{"formula": "monoclinic BiLuO₄", "sg": "C2/c, #15", "xc": "SevenNet-l3i5 (machine-learned potential)", "ΔH_f [eV per atom]": -2.03}
{"formula": "MnRuCoSn", "sg": "F-43m", "xc": "GGA-PBEsol", "average DOS within approximately ±0.2 eV of the Fermi level [states/eV per atom]": 0.754, "Fermi velocity averaged over the Fermi surface [10⁵ m/s]": 1.716, "degree of spin polarisation around E_F [%]": 81.73, "isotropic shear modulus μ (Hill approximation) [GPa]": 80.44, "polycrystalline Young's modulus (Hill) [GPa]": 213.3, "elastic constant C11 [GPa]": 271.0}
{"formula": "monoclinic BiTe₂Y₃", "sg": "C2/m, #12", "xc": "HSE", "average DOS within approximately ±0.2 eV of the Fermi level [states/eV per atom]": 0.433}
{"formula": "orthorhombic CaCuS₃Sc", "sg": "Cmcm, #63", "case": "point defect Sr_Sc, sublattice concentration 1/6", "xc": "r²SCAN", "ΔE_sub [eV]": 1.63}
{"formula": "WIr5Al4", "sg": "P4/mmm", "case": "(110) surface, 6.2 Å film", "xc": "GGA-PBEsol", "WF [eV]": 5.02}
{"formula": "CsRbV2N4", "sg": "F-43m", "xc": "vdW-DF-cx", "isotropic shear modulus μ (Hill approximation) [GPa]": 41.45, "polycrystalline Young's modulus (Hill) [GPa]": 110.7, "largest normal-mode wavenumber at the simulation cell's Brillouin-zone center [1/cm]": 1056, "VRH Poisson's ratio": 0.335, "polycrystalline longitudinal sound velocity [km/s]": 6.173, "polycrystalline transverse sound velocity [km/s]": 3.076}
{"formula": "monoclinic Ca₆SeTe₅", "sg": "C2/m, #12", "case": "point defect I_Te (site 1 of 3), sublattice concentration 1/20", "xc": "r2SCAN+D3(BJ)", "remark": "doubtful: it includes the strain energy of another functional's geometry", "ΔE_sub [eV]": 0.63}
{"formula": "RbSiH3", "sg": "P21/m", "case": "(001) surface, 13.2 Å film", "xc": "r²SCAN", "calculated smallest direct gap [eV]": 2.474}
{"formula": "monoclinic As₆Pt₄Sr", "sg": "C2/c, #15", "case": "point defect Te_As (site 1 of 3), sublattice concentration 1/24", "xc": "r²SCAN", "unit cell dimension a [Å]": 8.677, "length of lattice vector b [Å]": 8.408, "c [Å]": 12.08, "avg. dopant–NN distance (4 neighbors) [Å]": 2.615, "relative change in volume per atom [%]": 1.163}
{"formula": "tetragonal Ag₃BaSn", "sg": "I4mm, #107", "case": "(100) surface plane, 9.9 Å thin film", "xc": "r2SCAN+rVV10+SOC", "WF [eV]": 3.56}
{"formula": "orthorhombic As₃Pd₂Sr₃", "sg": "Cmcm, #63", "case": "(110) surface plane, 8.1 Å thin film", "xc": "MS1", "calculated E_gap [eV]": 0.00}
{"formula": "orthorhombic TaTe₅", "sg": "Cmcm, #63", "case": "2D form, 2 monolayers", "xc": "r2SCAN+D3(BJ)-ATM", "remark": "doubtful", "WF [eV]": 4.15}
{"formula": "orthorhombic AsScSe", "sg": "Pnma, #62", "case": "(001) surface plane, 18.1 Å thin film", "xc": "HISS", "calculated E_gap [eV]": 0.72}
{"formula": "orthorhombic C₂Nb₂Zr", "sg": "Immm, #71", "case": "(100) surface plane, 9.7 Å thin film", "xc": "HSE", "average DOS within approximately ±0.2 eV of the Fermi level [states/eV per atom]": 0.310}
{"formula": "tetragonal BCu₂Rh₄Sc₂", "sg": "I4/mmm, #139", "case": "point defect Ga_B, sublattice concentration 1/4", "xc": "r2SCAN+rVV10", "average DOS within approximately ±0.4 eV of the Fermi level [states/eV per atom]": 0.352}
{"formula": "CaTi2O4-type Cr₂MgO₄", "case": "neutral point defect V_O (next to 4 Cr), 42-atom supercell, referenced to the pure elements", "xc": "r2SCAN+rVV10", "remark": "not the ground state", "ΔE_f [eV]": 5.70}
{"formula": "rhombohedral TaTe₂", "sg": "R3m, #160", "case": "2D form, 2 monolayers", "xc": "rVV10", "average DOS within approximately ±0.2 eV of the Fermi level [states/eV per atom]": 0.976}
{"formula": "YNiAu", "sg": "P21/c", "xc": "GGA-PBEsol", "lowest zone-center optical phonon frequency (negative if imaginary) [1/cm]": 64.34}
{"formula": "trigonal Al₂PZr₆", "sg": "P31m, #157", "case": "neutral point defect Zr_Al, supercell of 54 atoms", "xc": "r2SCAN+SOC", "average DOS within approximately ±0.4 eV of the Fermi level [states/eV per atom]": 0.826}
{"formula": "monoclinic Fe₂Si₄Zr₃", "sg": "C2/m, #12", "case": "(010) surface plane, 5.8 Å thin film", "xc": "DFT-LDA", "remark": "doubtful", "WF [eV]": 4.30}
{"formula": "AuAgCuIn", "sg": "P3m1", "case": "(11-20) surface, 8.9 Å film", "xc": "GGA-PBEsol", "calculated E_gap [eV]": 0.00}
{"formula": "rhombohedral ordered Cd₀.₈Hg₀.₂S₀.₈Se₀.₂", "sg": "R3m, #160", "case": "(11-20) surface plane, 6.2 Å thin film", "xc": "HISS+SOC", "calculated E_gap [eV]": 2.75}
{"formula": "orthorhombic Ga₅Pd₂Sr", "sg": "Immm, #71", "case": "point defect La_Sr, sublattice concentration 1/4", "xc": "r2SCAN+SOC", "remark": "doubtful: it includes the strain energy of another functional's geometry", "ΔE_sub [eV]": -0.72}
{"formula": "BeCdZnTe3", "sg": "P3m1", "case": "(11-20) surface, 8.5 Å film", "xc": "WC", "remark": "doubtful: it includes the strain energy of another functional's geometry", "surface energy γ [J m-2]": 0.26}
{"formula": "Au₂Zn₄Zr₃", "case": "(001)-cut slab, t_film ≈ 14 Å, surface ∥ parent {10-11}_hex, Hg replacing the outermost Zn", "xc": "GGA-PBEsol", "mean nearest-neighbour distance [Å]": 2.685, "height difference Δz between the highest and lowest atoms [Å]": 12.90, "nearest-neighbor distance between a substituted site and the rest of the film [Å]": 2.785}
{"formula": "YRu2GeSi", "case": "(100) film, about 8 Å thick, with Co for the outermost Ru", "xc": "HSE", "calculated E_gap [eV]": 0.00}
{"formula": "monoclinic La₇Pt₄Ru", "sg": "Cm, #8", "case": "neutral point defect V_La (site 1 of 7), supercell of 36 atoms", "xc": "GGA-PBEsol", "average DOS within approximately ±0.4 eV of the Fermi level [states/eV per atom]": 0.766}
{"formula": "tetragonal Nb₅W₂", "sg": "I4/mmm, #139", "case": "(100) surface plane, 8.0 Å thin film", "xc": "HSE", "average DOS within approximately ±0.2 eV of the Fermi level [states/eV per atom]": 0.677}
{"formula": "monoclinic LaNi₂O₅Y", "sg": "Pm, #6", "xc": "HSE", "elastic Debye temperature θ_D [K]": 443.7}
{"formula": "monoclinic Sc₆Se₅Sn", "sg": "C2/m, #12", "case": "point defect Ta_Sc (site 1 of 2), sublattice concentration 1/24", "xc": "r²SCAN", "unit cell dimension a [Å]": 6.748, "length of lattice vector b [Å]": 11.80, "c [Å]": 6.776, "avg. dopant–NN distance (6 neighbors) [Å]": 2.792, "relative change in volume per atom [%]": -0.245}
{"formula": "monoclinic AsSc₄SeTe₃", "sg": "Cm, #8", "xc": "r²SCAN", "polycrystalline transverse sound velocity [km/s]": 2.702, "elastic Debye temperature θ_D [K]": 301.3}
{"formula": "Sr2Ni2SnGe3", "sg": "Cm", "xc": "SevenNet-0 (machine-learned potential)", "compression modulus [GPa]": 65}